- La2Co3 in Cmce: r2SCAN mean Bader charge (La) 1.08 e, mean Bader charge (Co) -0.72 e
- triclinic C11H11Br2NO5 in No. 2: r2SCAN+rVV10 shifted to the HSE06 gap refractive index at long wavelengths 1.74, electronic permittivity 3.03, refractive index at 589 nm 1.78, birefringence at long wavelengths 0.117, birefringence at 589 nm 0.122, Abbe number 20
- Ni2PdSi in Cmcm: r2SCAN elastic constant (C11) 257 GPa, elastic constant (C12) 175 GPa, elastic constant (C13) 170 GPa, elastic constant (C22) 307 GPa, elastic constant (C23) 147 GPa, elastic constant (C33) 265 GPa
- triclinic C24H24Cl6Sb in No. 2, 121Sb Mössbauer parameters: r2SCAN+rVV10 isomer shift against InSb (Sb) 4.80 mm/s, quadrupole coupling (Sb) 0.63 mm/s, field gradient Vzz (Sb) 1.43 ×10²¹ V/m², field gradient's asymmetry (Sb) 1
- Co3Ni2Ir6 in P-1: r2SCAN electrons per atom (filled shells, Co 3d) 7.6, band centre from the Fermi level (filled shells, Co 3d) -2.85 eV, electrons per atom (filled shells, Ni 3d) 8.8, band centre from the Fermi level (filled shells, Ni 3d) -2.14 eV, electrons per atom (filled shells, Ir 5d) 7.9, band centre from the Fermi level (filled shells, Ir 5d) -3.81 eV
- monoclinic Bi2La6AsSe3 in No. 12: r2SCAN+rVV10 band centre from the Fermi level (filled shells, Se 4p) -4.29 eV
- orthorhombic PbCl2: r2SCAN shifted to the HSE06 gap + SOC refractive index at 589 nm (along a) 2.31, refractive index at 589 nm (along b) 2.35, refractive index at 589 nm (along c) 2.32; vs expt.: refractive index = 2.217 (cotunnite, at 589 nm), refractive index = 2.2 (cotunnite, at 589 nm)
- tetragonal Al3ZnLa in No. 107: r2SCAN field gradient Vzz (La) 5.16 ×10²¹ V/m², field gradient's asymmetry (La) 0.00, quadrupole coupling size (La) 25.7 MHz, highest NQR line (La) 5.51 MHz, field gradient Vzz (Zn) 0.17 ×10²¹ V/m², field gradient's asymmetry (Zn) 0.00
- orthorhombic NiCr3V4 in No. 47: r2SCAN mean interband ε2 from 800 to 2500 nm 32
- monoclinic Pb3Se2O6Cl2 in No. 15: r2SCAN energy of formation -1.20 eV/atom
- Ti3PtC2 in P63/mmc: r2SCAN resistivity times mean free path along worst axis 15.7 ×10⁻¹⁶ Ω m²
- Mg6PdCu2 in Immm: r2SCAN width of hyperbolic range 0.00 eV, mean interband ε2 from 800 to 2500 nm 59
- orthorhombic Cs2BrClF8 in No. 71: r2SCAN volume 19.1 Å³/atom
- orthorhombic Zn6RuNi5 in No. 65: r2SCAN reflectance (450 nm) 50 %, reflectance (550 nm) 58 %, reflectance (633 nm) 59 %, reflectance (650 nm) 59 %
- La5ZnGa2 in I4/mcm: r2SCAN mean Bader basin volume (La) 29.2 Å³, mean Bader basin volume (Zn) 33.5 Å³, mean Bader basin volume (Ga) 30.0 Å³
- monoclinic Zn3Ir2Mg2 in No. 12: r2SCAN permittivity at 633 nm (ε1) -8.8, permittivity at 633 nm (ε2) 18
- hexagonal Ta2HfGaN2 in No. 194: r2SCAN electrons per atom (filled shells, Ga 4s) 1.1, band centre from the Fermi level (filled shells, Ga 4s) -7.19 eV, electrons per atom (filled shells, Ga 4p) 2.2, band centre from the Fermi level (filled shells, Ga 4p) -3.95 eV, electrons per atom (filled shells, Hf 5d) 2.4, band centre from the Fermi level (filled shells, Hf 5d) -5.62 eV
- orthorhombic Sn4Ca in No. 63: r2SCAN states at Fermi level with spin-orbit coupling 0.47 per eV per atom
- monoclinic NbSrCsS4 in No. 11: r2SCAN+rVV10 energy above hull 0.0 meV/atom, cohesive energy 4.78 eV/atom, density 3.39 g/cm³
- tetragonal ZnTa in No. 123: r2SCAN unscreened plasma energy of free electrons 3.90 eV, least unscreened plasma energy over polarisations 3.38 eV, lowest plasmon 18.62 eV, sunlight absorbed by an opaque piece 45 %, daylight through a 10 nm film 23 %, width of hyperbolic range 0.00 eV
- rhombohedral Ce4CO3 in No. 166: r2SCAN calculated band gap 0.00 eV
- monoclinic Ir2SnNa2S6 in No. 12: r2SCAN nearest neighbours (Ir–S) 2.38 Å, nearest neighbours (Sn–S) 2.56 Å, nearest neighbours (Na–S) 2.83 Å
- Ba4CeMn3O12 in R-3m: r2SCAN+U largest spin moment within a sphere 2.55 μB
- tetragonal InRh2Nd2 in No. 127: r2SCAN colour CIELAB (L*) 80, colour CIELAB (a*) -2, colour CIELAB (b*) 4, colour CIELAB (C*) 4